Calculated properties

- LiMgSn (F-43m), elements: metals: DFT (r2SCAN) minimum site-exchange energy of two unlike atoms -0.51 eV
- Mn3Al2B2 (Cmmm): DFT (r2SCAN) minimum site-exchange energy of two unlike atoms 1.27 eV
- Sr2AuSb (Fm-3m), elements: metals: r2SCANh minimum site-exchange energy of two unlike atoms 1.46 eV
- LaMnNi4 (P-6m2): DFT (r2SCAN) minimum site-exchange energy of two unlike atoms -0.19 eV
- BiGeTe3 (R-3), elements: metals: DFT (r2SCAN) minimum site-exchange energy of two unlike atoms 1.56 eV
- Cd3BeTe4 (I-42m), elements: metals: hybrid DFT (HSE06) minimum site-exchange energy of two unlike atoms 0.26 eV
- Lu3Co2Si3 (Cmcm): DFT (r2SCAN) minimum site-exchange energy of two unlike atoms 1.96 eV
- FeSi-type chromium monosilicide, elements: metals: DFT (PBEsol) minimum site-exchange energy of two unlike atoms 1.72 eV
- Co13Cu2 (P-1): DFT (r2SCAN) minimum site-exchange energy of two unlike atoms -0.11 eV
- cubic Ti3Sb: DFT (r2SCAN) minimum site-exchange energy of two unlike atoms 1.89 eV
- La3AuN (Pnma): DFT (r2SCAN) (remark: another defect is cheaper) minimum site-exchange energy of two unlike atoms 3.48 eV
- Bi3AsTe6 (R3m): DFT (r2SCAN) minimum site-exchange energy of two unlike atoms -0.26 eV
- Rh2Sn (Pnma): DFT (r2SCAN) minimum site-exchange energy of two unlike atoms 2.13 eV
- Fe13Si3 (Pm-3m): DFT (r2SCAN) minimum site-exchange energy of two unlike atoms -0.12 eV
- Sr2CaP2 (Pnma), elements: metals: DFT (r2SCAN) minimum site-exchange energy of two unlike atoms -0.02 eV
- La2GaTe (Cmcm): r2SCAN+rVV10 minimum site-exchange energy of two unlike atoms 0.74 eV
- Ti6Ge5 (Ibam): DFT (r2SCAN) minimum site-exchange energy of two unlike atoms 3.64 eV
- Fe2Co2Al (I4/mmm), elements: metals: DFT (r2SCAN) minimum site-exchange energy of two unlike atoms -0.24 eV
- AgZn2AlSe4 (I-42m): r2SCAN+rVV10 minimum site-exchange energy of two unlike atoms 0.33 eV
- AgInMo2O8 (silver indium molybdate) (C2/c), elements: metals: hybrid DFT (HSE06) minimum site-exchange energy of two unlike atoms 1.47 eV
- ordered Mg0.2Zn0.8Ag (P4/mmm): DFT (r2SCAN) minimum site-exchange energy of two unlike atoms -0.02 eV
- MgMnGe (P4/nmm): DFT (r2SCAN) minimum site-exchange energy of two unlike atoms 0.91 eV
- ZrMnFe (Amm2): DFT (r2SCAN) minimum site-exchange energy of two unlike atoms -0.07 eV
- NaAcS2 (I41/amd): DFT (r2SCAN) minimum site-exchange energy of two unlike atoms 0.72 eV